{"formula": "a-In–Ga–Zn–O with cation ratio In:Ga:Zn = 4:2:3", "case": "In atom (bonded to 6 O; 3.83 Å from the defect) at interstitial H (charge -1; as H on metal; nearest metals In at 1.9 Å, In at 1.9 Å, Ga at 2.8 Å, Ga at 2.9 Å and In at 3.2 Å)", "xc": "r²SCAN", "remark": "not checked against measurements; a learned potential made the glass; usually not the lowest form at this charge; without the cell's charged background, about 0.2 eV higher per unit of positive charge; with the core hole its sign may differ", "initial-state In 1s core-level binding energy shift relative to the In average in the defect-free film [eV]": -0.25, "initial-state ΔBE(In 1s) vs. the same atom without the defect [eV]": 0.08}
{"formula": "non-crystalline InGaZnO4", "case": "In atom (bonded to 6 O; 3.23 Å from the defect) at an O vacancy holding one H (charge -1; as H on metal; the missing O was bonded to 2 Ga and 1 Zn; nearest metals In at 2.0 Å, In at 2.1 Å, In at 2.4 Å, Ga at 2.8 Å and Ga at 3.5 Å)", "xc": "r²SCAN", "remark": "not checked against measurements; a learned potential made the glass; it may ionize in a larger cell; metals trap two of the electrons, and in HSE06 such forms are almost never as stable as charge +1; without the cell's charged background, about 0.2 eV higher per unit of positive charge; with the core hole its sign may differ", "initial-state In 1s core-level binding energy shift relative to the In average in the defect-free film [eV]": -0.41, "initial-state ΔBE(In 1s) vs. the same atom without the defect [eV]": -0.20}